PBE+D3(BJ) predicts that hexagonal NbPF (P-6m2, no. 187) has a ΔE_f of -1.0 eV atom⁻¹.
PBE+D3(BJ) predicts that trigonal WMoSSe3 (P3m1, no. 156) has a ΔE_f of -0.7 eV atom⁻¹.
PET-OMAD-S (machine-learned potential) gives rhombohedral BaGeSi (R3m, no. 160) a ΔE_f of -0.4 eV atom⁻¹.
DFT-PBE gives ZrTaAlC (P-3m1) (remark: doubtful: it includes the strain energy of another functional's geometry) a ΔE_f of -0.6 eV atom⁻¹.
DFT-PBEsol predicts that Bi2InN3 (P-3m1) has a ΔE_f of 0.6 eV atom⁻¹.
DFT (r2SCAN) predicts that tetragonal PtCuAl4 (P4/mmm, no. 123) (remark: doubtful: it includes the strain energy of another functional's geometry) has a ΔE_f of -0.4 eV atom⁻¹.
PW91 predicts that trigonal ordered Hg0.5Zn0.5Se (P3m1, no. 156) has a ΔE_f of -0.5 eV atom⁻¹.
TPSS gives cubic PbTiO3 (Pm-3m) (started as Pmmm) (remark: doubtful: it includes the strain energy of another functional's geometry) a ΔE_f of -2.4 eV atom⁻¹. Experimentally, PbTiO3 (tetragonal, P4mm) has a formation enthalpy of -1145.2 kJ/mol (298 K).